| crystal | space group | system | method | remark | surface energy γ [J/m²] |
|---|---|---|---|---|---|
| ScAlSF4 | P4/mmm | (001) surface | r²SCAN | - | 0.75 |
| K3BiO3 | I-43m | (100) surface | r²SCAN | - | 0.19 |
| (20-1) Rb2WO4 surface | C2/m | - | r²SCAN | - | 0.22 |
| (1-31) Dy15AsO24 surface | P1 | - | r²SCAN | may be polar | 1.07 |
| (111) Hg5Cd12GeSe6S12 surface | Cm | - | r²SCAN+rVV10 | - | 0.40 |
| CuGa15As15At | Cm | (100) surface | r²SCAN | - | 0.50 |
| (131) LuHf2ZrN5 surface | Cmc21 | - | r²SCAN | - | 1.81 |
| (100) Na2(NH3)H2 surface | Cm | - | r²SCAN+rVV10 | perhaps lowered by a distortion | 0.34 |